Formula	Space group	System	Theory	Remark	Result
Co(0001)-supported Mo4 cluster	-	lowest form found, unreacted with the surface	RPBE	the same calculation in r2SCAN+rVV10 missed its lab check	average adatom–adatom binding energy per atom of the cluster, isolated-adatom reference (positive = attractive) 0.91 eV; detachment energy of one atom to an isolated adatom 1.24 eV; formation energy per atom with respect to bulk metal 1.33 eV; energy released per atom on forming the adsorbed cluster from free gas-phase atoms (positive if exothermic) 4.32 eV; energy cost of dividing into two surface-bound clusters with 2 and 2 atoms 1.64 eV
CHC(CH)O* → CHC(C)O* + H* on Ru(10-15)	-	-	optB88-vdW//rev-vdW-DF2	not checked against measurements	reaction energy with each species adsorbed separately -0.17 eV
the reaction HCHO* → CH2* + O* on Cu(111)	-	-	rev-vdW-DF2	-	length of the breaking C-O bond in the transition state 2.01 angstrom; absolute value of the transition-state imaginary frequency, frozen slab 417 cm-1; transition-state net Bader charge of the adsorbate -1.01 e; ZPE(TS) − ZPE(reactant state) -0.08 eV
the gas-phase reaction NiHBr → Ni + HBr	-	-	PBE0-D3(BJ)	not checked against measurements; a ground state's spin is unsure	ΔH_rxn at 298 K 188.6 kJ/mol; reaction entropy at a temperature of 298 K and a pressure of 1 bar 95 J/(mol K)
zinc-blende Ge0.5Si0.5	F-43m	Ag dopant on a Ge site	DD-RSH-CAM	-	highest stable charge state 1 e
Pca2₁ ZrO2	-	(111) film at +2% biaxial strain, single domain, axis 1 the long one and 3 along the polarization as counted from fluorite	r²SCAN	not checked against measurements	second-order elastic constant C11 266 GPa; second-order elastic constant C22 367 GPa; second-order elastic constant C33 369 GPa; second-order elastic constant C23 112 GPa; second-order elastic constant C13 67 GPa; second-order elastic constant C12 91 GPa
Si(110):H (1 H per top Si)	-	etch step (*Si)(*SiH)SiCl2 + HCl(g) → (*SiH)SiCl3 + *SiH (HCl breaking the Si-Si back bond; once the site has reacted with 1 HCl), 1.25 nm² cell	transition-state theory on rev-vdW-DF2//r2SCAN+rVV10	r2SCAN+rVV10 missed its lab check on barriers	base-10 logarithm of the reaction rate in s⁻¹ per unoccupied site, starting from the gaseous reactant at 1 Torr and 25 °C -18.6; base-10 logarithm of the reaction rate in s⁻¹ per unoccupied site, starting from the gaseous reactant at 1 Torr and 250 °C -9.4; base-10 logarithm of the reaction rate in s⁻¹ per unoccupied site, starting from the gaseous reactant at 1 Torr and 600 °C -4.4; log10 k (k in s⁻¹, reaction from the adsorbed state, 25 °C) -13.2; log10 k (k in s⁻¹, reaction from the adsorbed state, 250 °C) -2.5
the gas-phase dissociative electron attachment e⁻ + TiCp(OMe) → TiCp + OCH3⁻	-	-	r2SCAN-D4//ωB97X-D3(BJ)	not checked against measurements; a ground state's spin is unsure	thermodynamic energy threshold E_thr at 0 K 3.53 eV
clean InN(0001)-2×2 with In adatoms	-	reaction SiH4(g) → SiH3* + H* (dissociative adsorption; SiH3 goes to the In adatom and H to the In rest atom) at an adatom and the nearest rest atom (bare In and bare In), 1.30 nm² cell	transition-state theory on r2SCAN+rVV10	this method missed its lab check on barriers; other bonds change too	log₁₀ of the rate of crossing the barrier from the gas, per free site, in s⁻¹, at p = 1 Torr and T = 400 °C 3.8; log₁₀ of the rate of crossing the barrier from the gas, per free site, in s⁻¹, at p = 1 Torr and T = 550 °C 3.6; log₁₀ of the rate of crossing the barrier from the gas, per free site, in s⁻¹, at p = 1 Torr and T = 700 °C 3.4; log10 of the surface reaction rate constant in s⁻¹, starting from the adsorbed state, at 400 °C 9.7; log10 of the surface reaction rate constant in s⁻¹, starting from the adsorbed state, at 550 °C 9.9; log10 of the surface reaction rate constant in s⁻¹, starting from the adsorbed state, at 700 °C 10.0
the third transition state in the aqueous cleavage of the B-O bond of B(OH)2-OSi(OH)3 (a cluster model of borosilicate glass) by HF with acetic acid	-	3 further explicit waters, etchant at 1 mol/L, its parts already together, associative path; at this point: 2 H transfers	B3LYP-D4/C-PCM	-	r(B–O_leaving) 1.545 angstrom; imaginary frequency magnitude 872 cm-1
tetragonal strontium titanate	I4/mcm	vacant Ti site, charge -1, spin 1/2, about C1 symmetry, nucleus: Sr with 12 O at 2.49 to 2.90 Å, 2.49 Å from the atom with the most spin	DD-PBE0 on HSE06 geometries	this charge is never the stable one; the state is in doubt; some of the distortion may be the host's own; the isotropic part lacks core polarization	isotropic HFC of ⁸⁷Sr 0.20 MHz; dipolar hyperfine coupling constant T of ⁸⁷Sr (A∥ = a_iso + 2T) -0.35 MHz
gas-phase dissociative ionization e⁻ + NbEtF4 → NbF4⁺ + C2H5 + 2 e⁻	-	-	PBE0-D3(BJ)//ωB97X-D3(BJ)	not checked against measurements	thermodynamic energy threshold E_thr at 0 K 10.33 eV
gas-phase reaction Ru(C2H5)Cp(CO)2 + cyclo[CH2SiH2CH2SiH2] → Ru(CH2SiH2CH2SiH2CH2CH3)Cp(CO)2	-	second reactant: a molecular model of a carbosilane ring of two Si; surface modeled: a low-k organosilicate	PW6B95-D3(BJ)//ωB97X-D3(BJ)	not checked against measurements	Δ_rH(298 K) -83.5 kJ/mol
one W-for-Si substitution 0.4 Å deep in TaSi2(10-12) with Si termination	-	-	BEEF-vdW on rescaled rev-vdW-DF2 geometries	the same calculation in rev-vdW-DF2 missed its lab check on pure metals	ΔE_sub (W from W(s), Si to Si(s)) 2.74 eV; ΔE_seg (this site minus the equivalent site at 4.2 Å depth) 0.39 eV
gas-phase dissociative electron attachment e⁻ + ZnMe(hmds) → Zn(hmds)⁻ + CH3	-	hmds: bis(trimethylsilyl)amido	r2SCAN-D4//ωB97X-D3(BJ)	not checked against measurements	thermodynamic energy threshold E_thr at 0 K 1.39 eV
amorphous In-Ga-Zn oxide (In:Ga:Zn = 2:1:1)	-	O atom (bonded to 2 In and 2 Ga at 1.99 to 2.21 Å), defect-free, quenched sample 4	HSE06 on r2SCAN geometries	such values missed their lab check; a learned potential made the glass	¹⁷O C_Q -1.45 MHz
aluminum nitride (AlN)	-	C dopant on a N site, neutral, 1 unpaired electron, 1e20 defects/cm³, averaged over directions	HSE06 (partly with r2SCAN force constants) + T-matrix and Boltzmann transport	the same calculation in r2SCAN missed its lab check; leaves out scattering by the defect's spin or reorientation; from a small supercell, whose images affect the defect strongly	κ_ph at 300 K for a 20 nm phonon-boundary scattering length 30.6 W/m·K; κ_ph at 300 K for a 100 nm phonon-boundary scattering length 65.1 W/m·K; κ_ph at 300 K for a 1000 nm phonon-boundary scattering length 103 W/m·K
α-cristobalite SiO2(101) slab terminated with F at an areal density of 4.9 nm⁻²	-	etch step (*O)SiF3 + H2O(g) → *OH + SiF3(OH)(g) (H2O breaking the last Si-O back bond; once the site has reacted with 2 HF), 1.63 nm² cell	HSE06-D3(BJ)//r2SCAN+rVV10	-	calculated band gap of the thin slab before the reaction step, including surface states 8.10 eV; pre-reaction highest occupied energy level of the slab with respect to vacuum -10.12 eV; E_LUMO (slab, before reaction, vs. vacuum) -2.02 eV; calculated electronic band gap of the thin slab in the transition structure, with surface states included 8.11 eV; calculated thin-slab E_gap incl. surface states after reaction and desorption of any volatile product 7.95 eV; highest occupied eigenvalue of the reacted slab, referenced to the vacuum level, with no gas-phase products present -9.79 eV
beta-silicon nitride	P6_3/m	Al dopant on a Si site paired with the O interstitial, charge +1, spin 1, about C1 symmetry, nucleus: N with 2 Si at 1.77 to 1.78 Å and 1 Al at 1.88 Å, with the most spin	r2SCAN on HSE06 geometries	in a test radical the isotropic part was over 25% off the all-electron value	¹⁴N Fermi contact hyperfine constant 17.9 MHz; dipolar hyperfine coupling T of ¹⁴N (A∥ = A_iso + 2T) 14.1 MHz
ruthenium aluminide (RuAl)	Pm-3m	In dopant on an Al site	RPBE	not checked against measurements	ΔE_f relative to the most stable In site (Ru-rich limit set by E_f = 0 for a native defect) 0.00 eV; ΔE_f relative to the most stable In site (Al-rich limit set by E_f = 0 for a native defect) 1.03 eV; ΔE_f relative to the most stable In site (midpoint chemical potentials) 0.00 eV
amorphous In-Ga-Zn oxide (In:Ga:Zn = 2:1:2)	-	O atom (neighbours Ga at 1.87 Å (which has 4 O), Zn at 2.07 Å (5 O), Zn at 2.10 Å (4 O), In at 2.36 Å (5 O); 3.22 Å from the defect) at an O vacancy holding two H (charge 0; as two H on metals; the missing O was bonded to 3 In and 1 Ga; nearest metals Ga at 1.9 Å, In at 2.3 Å, In at 2.6 Å, In at 2.6 Å and Ga at 3.3 Å)	r2SCAN ΔSCF	not checked against measurements; a learned potential made the glass	O 1s binding energy relative to the average for oxygen in the defect-free film -0.12 eV
an isolated pair of neutral Zn and Bi atoms	-	lowest electronic state found, head-on collision, by centre-of-mass energy	scalar-relativistic MP2	not checked against measurements	classical turning point at 300 eV 0.925 angstrom
Si–O scission in SiH3-OH by HF(aq)	-	3 further explicit waters, etchant at 1 mol/L, associative path	DLPNO-CCSD(T)/CBS//B3LYP-D4 plus ωB97M-V/SMD solvation	this method missed its lab check; in ωB97M-V/SMD it lies below a neighboring minimum, so is no barrier from that side	Gibbs free energy of the first transition state (Si-F bond formation and 2 H transfers) relative to the separated reactants at 25 °C 65.8 kJ/mol; Gibbs free energy change from the isolated reactants to the second transition state (involving 2 H transfers) at 25 °C 63.5 kJ/mol
fragmentation of gaseous NbCl4(NCO)⁺ to NbCl3(NCO)⁺ and a neutral Cl atom	-	-	ωB97M-V//ωB97X-D3(BJ)	not checked against measurements	fragmentation energy at 0 K 0.47 eV
CH2CH2I* → CH2ICH* + H* on W(110)	-	-	harmonic transition-state theory on r2SCAN+rVV10//rev-vdW-DF2	the same calculation in rev-vdW-DF2 missed its lab check on barriers; the path may rise further; only an estimate, as no saddle converged	lg(k_fwd/s⁻¹) at 200 °C 10.8; lg(k_fwd/s⁻¹) at 300 °C 11.3; lg(k_fwd/s⁻¹) at 400 °C 11.7; log10 of the reverse rate constant in s⁻¹ at 300 °C, per site at unit coverages 8.0
wurtzite GaN	P63mc	interstitial H, charge +1, no free-carrier scattering, 1e20 defects/cm³, averaged over directions	PBEsol (partly with r2SCAN force constants) + T-matrix and Boltzmann transport	the same calculation in r2SCAN missed its lab check on dopants that give free carriers; the defect's scattering is probably a little low; rough, as an atom is too loosely held to be harmonic	κ_L (300 K, massless defect, IFC perturbation only) 90.7 W/m·K
Ge(100) 2×1 with both atoms of every dimer bearing one Cl	-	etch step (*Ge)GeCl3 → *GeCl + GeCl2(g) (GeCl2 leaving; once the site has reacted with 2 Cl2), 1.28 nm² cell	r2SCAN+rVV10	this method missed its lab check on desorption; includes the strain of a crowded layer	reaction energy with the separated products as the final state 0.32 eV; reaction energy of the product desorption step 0.33 eV
gas-phase dissociation YH(OEt)2 → Y(OEt)2 + H	-	-	r2SCAN-D4//ωB97X-D3(BJ)	not checked against measurements	bond dissociation energy (BDE) at 0 K 2.79 eV
reaction 49/6 NiAl(s) + Ni(acac)2(g) → 11/6 Ni5Al3(s) + 4/3 Al2O3(s) + 13/2 C(s) + 7/2 CH4(g)	-	acac: acetylacetonate	RPBE//rev-vdW-DF2	this method missed its lab check, putting depositions too far uphill	reaction energy from total electronic energies -11.12 eV; reaction Gibbs energy at 200 °C with all gaseous species at partial pressures of 1 bar -12.04 eV; reaction Gibbs energy at 300 °C with all gaseous species at partial pressures of 1 bar -12.17 eV; reaction Gibbs energy at 400 °C with all gaseous species at partial pressures of 1 bar -12.30 eV
copper disulfide (CuS2)	Pnnm	r2SCAN structure, axes c < a < b	r²SCAN	-	ballistic conductance per unit area across the (001) plane 0.584 ×10¹⁵ S/m²; ballistic conductance per unit area across the (100) plane 0.711 ×10¹⁵ S/m²; ballistic conductance per unit area across the (010) plane 0.492 ×10¹⁵ S/m²; ballistic conductance per unit area across the (110) plane 0.664 ×10¹⁵ S/m²; ballistic conductance per unit area across the (101) plane 0.614 ×10¹⁵ S/m²; ballistic conductance per unit area across the (011) plane 0.583 ×10¹⁵ S/m²
adsorption system of HfCl4 on hydroxylated Al2O3(0001) (α phase), 15.3 bridging OH nm^-2	-	coverage 0.73 per nm², intact	RPA+rSE@PBEsol//r2SCAN+rVV10	not checked against measurements	adsorption energy (negative if bound) -2.64 eV
amorphous indium gallium zinc oxide with an atomic ratio of In:Ga:Zn = 3:1:2	-	O atom (neighbours Zn at 1.89 Å (which has 4 O), Zn at 1.92 Å (4 O), In at 2.04 Å (5 O)), defect-free, quenched sample 1, 1 eV broadening, energy scale calibrated to ZnO's measured peak	r2SCAN with half a core hole	not checked against measurements; a learned potential made the glass	oxygen K-edge photoabsorption cross section at peak 1 of 3 0.85 Mb; absolute height of the 2nd of 3 peaks in the oxygen K-edge absorption spectrum 0.87 Mb; maximum cross-section of the 3rd of 3 peaks in the O K-edge absorption spectrum 0.56 Mb